Simulation summary

formula, space group, system, method, remark, result
monoclinic C3Ta2Zr, C2/c, -, DFT-LDA, -, electronic DOS in a window of about ±0.4 eV centered on the Fermi energy 0.280 states/eV per atom; total-energy difference E − E(ordered Immm) -0.545 meV per atom
orthorhombic Co3NiSi8, Cmmm, -, DFT (PBEsol), -, electronic DOS in a window of about ±0.4 eV centered on the Fermi energy 0.270 states/eV per atom
orthorhombic NbSe8W3, Pmm2, -, GFN1-xTB (tight binding), -, electronic DOS in a window of about ±0.4 eV centered on the Fermi energy 0.303 states/eV per atom
hexagonal Se3W, P6/mmm, -, DFT (PBEsol), -, electronic DOS in a window of about ±0.4 eV centered on the Fermi energy 0.723 states/eV per atom
Ru2Si, Pnma, -, DFT-LDA, -, electronic DOS in a window of about ±0.4 eV centered on the Fermi energy 0.776 states/eV per atom
hexagonal Ga6Ir6Mg, P6/mmm, P = 16 GPa, DFT (PBEsol), -, electronic DOS in a window of about ±0.4 eV centered on the Fermi energy 0.582 states/eV per atom
beta-BiPd, -, (100) in-plane biaxial strain of +0.8%, WC, -, electronic DOS in a window of about ±0.4 eV centered on the Fermi energy 0.444 states/eV per atom
hexagonal Mo3Se8Ta, P-6m2, (0001) in-plane biaxial strain of +1.6%, PBE+D3(BJ), doubtful, electronic DOS in a window of about ±0.4 eV centered on the Fermi energy 0.196 states/eV per atom
orthorhombic Mo3S8Sn, Pmm2, (010) in-plane biaxial strain of +2.4%, GFN1-xTB (tight binding), doubtful: it relaxed to a cell whose proportions differ from the given one's by over 8%, electronic DOS in a window of about ±0.4 eV centered on the Fermi energy 0.202 states/eV per atom; strain energy 11.06 meV per atom; direction-averaged in-plane stress σ_ip (positive for tension) 3.921 GPa
orthorhombic Si8Ti2VW, C222, -, DFT (PBE), -, electronic DOS in a window of about ±0.4 eV centered on the Fermi energy 0.368 states/eV per atom
trigonal Au2In6Sn, P-3m1, "ordering with P-3m1 symmetry, 33% of pairs unlike", DFT-LDA, doubtful, electronic DOS in a window of about ±0.4 eV centered on the Fermi energy 0.346 states/eV per atom
BiTiO3, R3m, -, r2SCAN+rVV10, -, electronic DOS in a window of about ±0.4 eV centered on the Fermi energy 0.542 states/eV per atom
TlIn, R-3m, -, r2SCAN+rVV10, -, electronic DOS in a window of about ±0.4 eV centered on the Fermi energy 0.509 states/eV per atom
spinel MgO4Ti2, -, "(001) plane strained biaxially by -2.4%, remaining dimensions unchanged", DFT (PBEsol), -, electronic DOS in a window of about ±0.4 eV centered on the Fermi energy 0.530 states/eV per atom; strain energy 16.76 meV per atom; direction-averaged in-plane stress σ_ip (positive for tension) -10.52 GPa
orthorhombic Ge2Ni, Cmce, (001) in-plane biaxial strain of +1%, vdW-DF-cx, -, electronic DOS in a window of about ±0.4 eV centered on the Fermi energy 0.382 states/eV per atom; direction-averaged in-plane stress σ_ip (positive for tension) 1.822 GPa
monoclinic C5GeSi4Sn2, Pm, "+1% uniaxial deformation along [100], cell otherwise fixed", DFT (PBE), -, electronic DOS in a window of about ±0.4 eV centered on the Fermi energy 0.089 states/eV per atom; strain energy 1.231 meV per atom; longitudinal stress in uniaxial tension (+) or compression (−) 2.895 GPa
hexagonal Co9Mg5P7, P-6, -, DFT-LDA, -, electronic DOS in a window of about ±0.4 eV centered on the Fermi energy 0.631 states/eV per atom
tetragonal La3N3O4Ta2, I-4m2, -, vdW-DF-cx, -, electronic DOS in a window of about ±0.4 eV centered on the Fermi energy 0.259 states/eV per atom
monoclinic HfSi8TiZr2, Cm, -, DFT (PBEsol), -, electronic DOS in a window of about ±0.4 eV centered on the Fermi energy 0.258 states/eV per atom
tetragonal CdCu2O6Sn3, P4mm, (001) in-plane biaxial strain of -0.75%, PBE+D3(BJ), -, electronic DOS in a window of about ±0.4 eV centered on the Fermi energy 0.249 states/eV per atom; spin polarization near the Fermi level -2.90 %; strain energy 0.998 meV per atom; direction-averaged in-plane stress σ_ip (positive for tension) -1.571 GPa
Sn, Pm-3m, started as R-3m, optB88-vdW, -, electronic DOS in a window of about ±0.4 eV centered on the Fermi energy 0.618 states/eV per atom
tetragonal Co3Fe13, P4/mmm, (001) in-plane biaxial strain of +3%, DFT (PBE), -, electronic DOS in a window of about ±0.4 eV centered on the Fermi energy 0.667 states/eV per atom; spin polarization near the Fermi level -19.16 %; largest single-site spin moment (m_max) 2.658 μB; strain energy 15.65 meV per atom; direction-averaged in-plane stress σ_ip (positive for tension) 7.142 GPa
HfTi3Si8, Amm2, +2.25% shear strain between [100] and [010], r2SCAN+rVV10, -, electronic DOS in a window of about ±0.4 eV centered on the Fermi energy 0.260 states/eV per atom
hexagonal CdSe6SiW6, P-6, -, GFN1-xTB (tight binding), -, electronic DOS in a window of about ±0.4 eV centered on the Fermi energy 0.113 states/eV per atom